Task: estimate the revTPSS result for tetragonal PdCoFe [I4mm, No. 107].
Answer: computed band gap 0.00 eV

Q: What does PBEsol+D3(BJ) give for tetragonal PbCdS2 [P4/mmm, No. 123] (at 2 GPa)?
A: The density of states within about 0.2 eV of the Fermi level is 0.145 states/eV per atom.